a free-standing (110) film of 8 cation layers cut from polar orthorhombic (Pca21) Hf0.5Zr0.5O2, polar axis c, Hf and Zr in alternate planes, with 3 NH3 taken up on each face per 37 Å² cell; r2SCAN on r2SCAN+rVV10 geometries (remark: not checked against measurements); surface energy per unit area (mean of both faces, relative to the crystal and free NH3 at 0 K) 0.28 J/m^2; energy with respect to the bulk monoclinic (P21/c) phase and isolated NH₃ at 0 K 136.6 meV per cation; ΔE_bulk of the parent phase relative to the m-phase (P21/c) 55.3 meV per cation; ΔE per adsorbed NH₃ with respect to the clean film (negative when adsorption is favored) -1.103 eV
slab model of the orthorhombic Pca21 ZrO₂ (100) surface (free-standing, 6 cation layers), polar axis c, with 1 × (O replaced by 2 Cl) on each face per 26 Å² cell; one-shot HSE06 on r2SCAN+rVV10 orbitals and geometries (remark: not checked against measurements); surface energy per unit area (mean of both faces, relative to the crystal and free HCl and H2O at 0 K) 0.94 J/m^2; relative energy (references: monoclinic P21/c bulk, free HCl and free H₂O, 0 K) 313.3 meV per cation; ΔE_bulk of the parent phase relative to the m-phase (P21/c) 62.4 meV per cation; oxygen-to-chlorine substitution energy of the bare film per O replaced by 2 Cl (reactant HCl, byproduct H₂O, negative if favorable) -0.699 eV; change in ionization potential relative to the bare film (from the bulk VBM, averaged over both surfaces) 0.75 eV
free-standing (001) slab of nonpolar orthorhombic (Pbcn) HfO₂ with 8 cation layers, indexed on a 4.9 × 5.7 × 5.2 Å cell, bare; PBEsol on r2SCAN+rVV10 geometries (remark: not checked against measurements); surface energy per unit area (mean of both faces) 1.67 J/m^2; total energy relative to the bulk m-phase (P21/c) 497.1 meV per cation; ΔE_bulk of the parent phase relative to the m-phase (P21/c) 133.1 meV per cation; absolute value of the vacuum-level discontinuity across the film 0.00 eV